Computed values

crystal & space group & method & remark & mixing enthalpy with respect to Cm BiSbSTe$_2$ and Cm BiSbSSe$_2$ [meV/atom] \\
\hline
Bi$_2$Sb$_2$S$_2$TeSe$_3$ & Cm & LDA & doubtful: it includes the strain energy of another functional's geometry & 19.24 \\